Simulation summary

When Sn2GeTe3 [P31, No. 144] is calculated with perturbation theory (r2SCAN), the electronic permittivity, as AMSET was given it is 31.6.

We ran perturbation theory (r2SCAN) on ScSbTe3 [Pnma, No. 62] and found that its electronic permittivity, as AMSET was given it is 12.8.

When AuSbTe [C2/c, No. 15] (temperature: 600, bands: hse06, carriers: holes, doping: 19) is calculated with perturbation theory (r2SCAN), the electronic permittivity, as AMSET was given it is 37.0.

When Cu3Au3Nb2Te8 [R3m, No. 160] (temperature: 600, bands: hse06, carriers: holes, doping: 19) is calculated with perturbation theory (r2SCAN), the electronic permittivity, as AMSET was given it is 9.4.

We ran perturbation theory (r2SCAN) on ScAsTe3 [C2/m, No. 12] (temperature: 600, bands: hse06, carriers: holes, doping: 19) and found that its electronic permittivity, as AMSET was given it is 15.6.

When GaSiO2N [C2/m, No. 12] (temperature: 300, bands: hse06, carriers: electrons, doping: 19) is calculated with perturbation theory (r2SCAN), the electronic permittivity, as AMSET was given it is 4.0.

We ran perturbation theory (r2SCAN) on CsInSb4 [C2, No. 5] (temperature: 600, bands: hse06, carriers: electrons, doping: 19) and found that its electronic permittivity, as AMSET was given it is 10.3.

We ran perturbation theory (r2SCAN) on Cs2NaPt3RhTe6 [R-3m, No. 166] (temperature: 300, bands: hse06, carriers: holes, doping: 19) and found that its electronic permittivity, as AMSET was given it is 10.5.

We ran perturbation theory (r2SCAN+U) on Au4WO5 [I-4, No. 82] (temperature: 600, bands: hse06, carriers: holes, doping: 19) and found that its electronic permittivity, as AMSET was given it is 4.9.

We ran perturbation theory (r2SCAN) on MgHg3As16 [P-1] and found that its electronic permittivity, as AMSET was given it is 15.2.

We ran perturbation theory (r2SCAN) on Ag2InGaTe2Se2 [P1] and found that its electronic permittivity, as AMSET was given it is 9.0.

When Li3Sr2NbP4 [P-3m1, No. 164] (temperature: 900, bands: hse06, carriers: holes, doping: 19) is calculated with perturbation theory (r2SCAN), the electronic permittivity, as AMSET was given it is 7.8.

We ran perturbation theory (r2SCAN) on NaHgCdInTe4 [I-4] (temperature: 600, bands: hse06, carriers: holes, doping: 19) and found that its electronic permittivity, as AMSET was given it is 8.0.

When BaSn3S4 [Pm, No. 6] is calculated with perturbation theory (r2SCAN), the electronic permittivity, as AMSET was given it is 9.7.

When Li4BaSe3 [R-3m, No. 166] (temperature: 300, bands: hse06, carriers: holes, doping: 19) is calculated with perturbation theory (r2SCAN), the electronic permittivity, as AMSET was given it is 4.4.

We ran perturbation theory (r2SCAN) on Tl4CaTe3 [I4/mcm, No. 140] (temperature: 300, bands: hse06, carriers: holes, doping: 19) and found that its electronic permittivity, as AMSET was given it is 15.1.

We ran perturbation theory (r2SCAN) on CuAgAsP3 [P21, No. 4] (temperature: 600, bands: hse06, carriers: holes, doping: 19) and found that its electronic permittivity, as AMSET was given it is 14.7.

When Mg2HgZnSb4 [P21, No. 4] (temperature: 600, bands: hse06, carriers: electrons, doping: 19) is calculated with perturbation theory (r2SCAN), the electronic permittivity, as AMSET was given it is 21.1.

We ran perturbation theory (r2SCAN) on AgCdInS3 [Cm, No. 8] and found that its electronic permittivity, as AMSET was given it is 6.4.

We ran perturbation theory (r2SCAN) on Mo3Te2Se4 [C2/c, No. 15] (temperature: 900, bands: hse06, carriers: electrons, doping: 19) and found that its electronic permittivity, as AMSET was given it is 13.7.

When Sr2HgSn [Fm-3m, No. 225] (temperature: 600, bands: hse06, carriers: holes, doping: 19) is calculated with perturbation theory (r2SCAN), the electronic permittivity, as AMSET was given it is 47.2.

When magnesium polonide (MgPo) [F-43m, No. 216] is calculated with perturbation theory (r2SCAN), the electronic permittivity, as AMSET was given it is 6.1.

We ran perturbation theory (r2SCAN) on Ag3TaTe4 [P-43m, No. 215] (temperature: 900, bands: hse06, carriers: electrons, doping: 19) and found that its electronic permittivity, as AMSET was given it is 6.7.

When BaNiC2 [P41, No. 76] (temperature: 600, bands: hse06, carriers: holes, doping: 19) is calculated with perturbation theory (r2SCAN), the electronic permittivity, as AMSET was given it is 10.7.